Computed values

formula	symmetry	system	method	remark	surface energy per unit area [J/m^2]
InAlAsSb(11-20) surface	R3m, No. 160	thickness t = 3.9 Å	MACE-MPA-0 (machine-learned potential)	-	0.21
MgPt2Al(001) surface	P2_1, No. 4	thickness t = 10.0 Å	PET-OMat-S (machine-learned potential)	-	1.18
PbCdSTe	R3m	(11-20) surface, 4.3 Å film	RPBE	doubtful: it includes the strain energy of another functional's geometry	-0.01
AgAl4(10-11) surface	R-3m, No. 166	thickness t = 5.0 Å	vdW-DF2	doubtful: it includes the strain energy of another functional's geometry	0.62
TiMoCS	P-6m2	(11-20) surface, 8.0 Å film	GGA-PBEsol	doubtful: it includes the strain energy of another functional's geometry	2.06
delafossite CuInO2(11-20) surface	-	thickness t = 5.0 Å	r²SCAN	-	1.12
B33 ZrNi(010) surface	-	thickness t = 14.8 Å	MACE-MPA-0 (machine-learned potential)	-	1.45
PbWS4(001) surface	I4_1/a, No. 88	thickness t = 15.5 Å	r²SCAN	doubtful: it includes the strain energy of another functional's geometry	0.10